Q: What does HSE06 hybrid DFT give for the vacancy-F pair (V_Si–F_C) in 4H-carborundum (space group P6₃mc, no. 186) (4H polytype, charge +1, spin 1, on the hexagonal site of Si and the quasi-cubic site of C, about Cs symmetry, nucleus: F with 2 Si at 1.88 Å, part of the defect, 3.27 Å from the atom with the most spin)?
A: The N↑ − N↓ in the atom's Voronoi cell is 0.002 electrons and the site-projected net spin of p character (PAW sphere) is 0.001 electrons.